α-cristobalite SiO2(101) with a single-silanol density of 4.9 nm⁻², band of the bend of OH bonded to Hf (mixed with the bend of OH bonded to Hf and Si; one mode per cell) at the reacting site after the step Hf-O-H* + Zr(NMe2)4 → Hf-O-Zr(NMe2)3* + HNMe2 (earlier: HfCl4 binds at O-H and loses Cl as HCl, then H2O replaces the grafted group's Cl with OH, releasing HCl (three times)), computational cell 1.6 nm² in area / r2SCAN+rVV10 (remark: not checked against measurements; the product may have lower forms; less sure, as it couples to atoms that were held) / IR band intensity per simulation cell (electric field along the surface normal): 3.2 km/mol
amorphous HfO2 surface with 6.7 OH groups per nm², band of the Hf-O stretch of OH bonded to Hf and Mo (mixed with the skeletal bend at Mo bonded to Cl and four O; Hf-O stretch of O bonded to Hf and Mo; one mode per cell) at the reacting site after the step O-H* + MoO2Cl2 → O-MoO2Cl* + HCl, computational cell 1.2 nm² in area / rev-vdW-DF2 (remark: such values missed their lab check in r2SCAN+rVV10; one small patch, and a learned potential made the glass; the product may have lower forms; less sure, as it couples to atoms that were held) / harmonic vibrational frequency: 375 cm⁻¹
Ru(0001) (clean), band of the rock of CH2 bonded to C and Zn (one mode per cell) at the reacting site before the step ZnEt* → Zn* + Et* (earlier: ZnEt2 dissociates at its bond to Et), computational cell 1.0 nm² in area / rev-vdW-DF2 (remark: such values missed their lab check in r2SCAN+rVV10) / harmonic vibrational frequency: 596 cm⁻¹
p(2×1)-O/W(110) (0.5 ML, threefold hollow), N atom (in C2H6N; bonded to 2 C, and to 2 W of the surface) of the adsorbed product of the step Ti(NMe2)4 → Ti(NMe2)3* + NMe2*, coverage = 0.88/nm2 / r2SCAN+rVV10 (remark: the product may have lower forms) / smallest bonded N–C distance: 1.46 angstrom / N-C bond length (max): 1.48 angstrom / smallest r(N–W) to a substrate atom: 2.14 angstrom / d_max(N–W) to the surface: 2.23 angstrom / Δz above the uppermost heavy atom of the adsorbate-free surface: 0.7 angstrom
m-O2Zr, chlorine–lanthanum defect pair (Cl_O–La_Zr), charge 0, on the O site with 3 Zr at 2.05 to 2.16 Å, atom: Cl with 3 Zr at 2.46 to 3.00 Å, 10 O at 2.60 to 3.13 Å and 1 La at 2.80 Å, part of the defect / r2SCAN ΔSCF (remark: such values missed their lab check, which had only other elements) / Cl 2p binding energy minus that of chlorine substituting for oxygen in charge state +1: -0.29 eV / initial-state Cl 2p binding-energy shift with respect to the Cl_O defect with charge +1: -0.29 eV / final-state component of the Cl 2p CLS (vs. Cl_O with q = +1): 0.00 eV
bare Cu(111), N atom (bonded to 2 C and Ge, and to Cu of the surface) of intact adsorbed Ge(NMe2)4, coverage 1.14 per nm² / r2SCAN ΔSCF on r2SCAN+rVV10 geometries (remark: not checked against measurements) / initial-state part of the N 1s shift (relative to N bonded to 2 C and Ge in gaseous Ge(NMe2)4, after adding the adsorbate-free surface's work function): 2.75 eV
wurtzite GaN (space group P63mc), Be on Ga's site next to Zn on Ga's site, net spin 1 μB at charge +1 and 0 μB at charge 0 / HSE (remark: one charge is never the lowest (negative U)) / mass-weighted lattice relaxation ΔQ between the +1 and 0 charge states: 1.98 amu^½ Å / maximum displacement of any atom between the q = +1 and q = 0 geometries: 0.17 angstrom
Cl(ads) on NbSi2(10-12) (Si termination, O precoverage 13.7 nm⁻²), slab area 1.53 × 10⁻¹⁴ cm² per cell / RPBE//rev-vdW-DF2 (remark: the same calculation in rev-vdW-DF2 missed its lab check on clean surfaces; the surface itself rearranges; the layer rearranges into a lower form than its reference; the layer has a lower arrangement that the search missed; may include a further rebuilding of the surface) / adsorption energy, with more negative values meaning stronger binding: -4.01 eV
NH2/NH-terminated β-Si3N4(0001) (6.0 NH2 nm⁻², 6.0 NH nm⁻²), band of the Si-N stretch of NH2 bonded to Si (3 modes per cell) at the reacting site before the step N-H* + Si(nPr)Cl3 → N-Si(nPr)Cl2* + HCl, computational cell 1.5 nm² in area / r2SCAN+rVV10 / average bond length for the stretching mode: 1.728 angstrom / longitudinal Cartesian force constant between the bonded atoms: 20.2 eV/Å²
Si-Si bond cleavage in SiH(OSiH3)(SiH3)-SiH3 (a cluster model of the native oxide on silicon) by NH2O⁻ in aqueous solution, 3 extra explicit H2O, [etchant] = 1 M, associative pathway / r2SCAN-D4/SMD//B3LYP-D4 (remark: this method missed its lab check) / ΔG_TS1 referenced to the separate reactants (Si–O bond making and H transfer, T = 25 °C): 13.3 kJ mol⁻¹ / Gibbs free energy of the first intermediate (adduct) relative to the separated reactants at 25 °C: -17.4 kJ mol⁻¹ / G_rel of the second TS (Si–Si bond rupture, 25 °C, zero at the isolated reactants): 36.0 kJ mol⁻¹ / Gibbs free energy change at 25 °C from the separated reactants to the second intermediate, with the bond broken and a new group bonded to the central atom: 17.8 kJ mol⁻¹ / TS3 free energy referenced to the free reactants (H transfer, 25 °C): 30.2 kJ mol⁻¹ / product-complex free energy at 25 °C, referenced to the free reactants: -98.9 kJ mol⁻¹
a-GaZnO (Ga:Zn = 1:1), O atom (bonded to 3 Ga; 3.49 Å from the defect) at an O vacancy holding one H (charge -1; as H on metal; the missing O was bonded to 2 Ga and 1 Zn; nearest metals Ga at 1.2 Å, Ga at 1.8 Å, Zn at 2.1 Å, Ga at 3.4 Å and Ga at 3.7 Å) / LAK on r2SCAN geometries (remark: such values missed their lab check; a learned potential made the glass; metals trap two of the electrons) / ¹⁷O NMR quadrupolar coupling parameter C_Q: 4.02 MHz
a-InGaZnO (In:Ga:Zn = 3:1:1), In atom (bonded to 6 O; 3.88 Å from the defect) at an O vacancy with one H 3.9 Å away (charge +1; as H on metal; the missing O was bonded to 1 In and 3 Zn; the metals nearest to the vacant site are Zn at 2.0 Å, Zn at 2.1 Å, Zn at 2.4 Å, In at 2.5 Å and In at 3.0 Å) / r²SCAN (remark: such values missed their lab check, which had only other elements; a learned potential made the glass; the sign means little, as η is near 1) / QCC C_Q for In-115: -180 MHz / electric field gradient asymmetry parameter: 0.94
gas-phase dissociative ionization e⁻ + Ge(NMe2)3 → Ge(NMe2)2 + NMe2⁺ (rearranged) + 2 e⁻ / PBE0-D3(BJ)//ωB97X-D3(BJ) (remark: not checked against measurements) / thermochemical threshold at 0 K: 6.95 eV
GeO2 with an amorphous structure, reaction Ge-O + HCl → Ge-Cl + H-O of one molecule with one Ge-O bond, product of attack on a representative 1.74 Å Ge–O bond, attacked Ge initially coordinated by 4 O, leaving O by 2 Ge at 127° to that bond / r2SCAN+rVV10 (remark: a learned potential made the glass; the attacked bond doesn't fully break) / Ge–O distance (attacked atom to leaving atom): 1.99 angstrom / d(Ge–Cl) between the attacked atom and the Cl from the molecule: 2.27 angstrom / Cl–H distance (Cl from the molecule, H the transferred atom): 3.64 angstrom / O(leaving)–H(transferred) distance: 0.98 angstrom
(NH2 + H)/AlN(10-10) (one Al-NH2 bond per top Al, one N-H bond per top N), C atom (in C2H5Zn; bonded to 3 H and C) of the adsorbed product of the step N-H* + ZnEt2 → N-ZnEt* + C2H6, coverage = 1.08/nm2 / PBEsol ΔSCF on r2SCAN+rVV10 geometries (remark: not checked against measurements; the product may have lower forms) / C 1s binding energy shift vs. C bonded to 3 H and C in gas-phase DEZ: -1.25 eV
WC (space group P-6m2), cleavage on the (01-12) plane, WC-type structure / r²SCAN (remark: this method missed its lab check; r2SCAN probably overstates the clean faces' magnetism; leaves out plastic flow and lattice trapping) / Griffith fracture toughness K_Ic (min. over crack front orientations): 2.54 MPa m^0.5 / mode I critical stress intensity factor from the Griffith criterion, maximized over crack-front directions: 2.59 MPa m^0.5